transition-state theory on optB88-vdW//r²SCAN+rVV10 predicts that dimethylbis(methylcyclopentadienyl)hafnium adsorbed on a full inhibitor layer of aniline (bound by aniline → C6H6N* + ½ H2; 1.9 per nm²) on bare Ru(0001) slab (1.57 nm² cell, gas at 10 Pa) (remark: not checked against measurements; with estimated vibrations) has a log10(θ) at adsorption-desorption equilibrium for the intact molecule, 250 °C, reactions ignored of -4.6.
transition-state theory on rev-vdW-DF2//r²SCAN+rVV10 predicts that RuO4 adsorbed on chlorinated monoclinic HfO2(-111) slab with a terminal Cl density of 2.3 nm⁻² and a bridging Cl density of 6.9 nm⁻² (1.31 nm² cell, gas at 10 Pa) (remark: not checked against measurements; includes the strain of a crowded layer) has a log10(θ) at adsorption-desorption equilibrium for the intact molecule, 250 °C, reactions ignored of -9.2.
transition-state theory on rev-vdW-DF2//r²SCAN+rVV10 predicts that (1,3-cyclohexadiene)(p-cymene)ruthenium adsorbed on TiN(111) with a full monolayer of O at the next-layer N lattice sites and 1/3 ML H bonded to O (0.93 nm² cell, gas at 10 Pa) (remark: not checked against measurements; crowded by its periodic images) has a log10(θ) at adsorption-desorption equilibrium for the intact molecule, 250 °C, reactions ignored of -4.0.
transition-state theory on HSE06-D3(BJ)//r²SCAN+rVV10 predicts that MoCl5 adsorbed on a full inhibitor layer of octylphosphonic acid (bound by OctPO3H2 → OctPO3H2*; 4.5 per nm²), less one molecule per cell, on a-Al2O3 with an OH site density of 7.2 sites/nm² (1.11 nm² cell, gas at 10 Pa) (remark: not checked against measurements; one patch of a glass that a learned potential made; the reference layer relaxed to a lower form; the slab has a lower form; with estimated vibrations) has a log10(θ) at adsorption-desorption equilibrium for the intact molecule, 400 °C, reactions ignored of -5.2.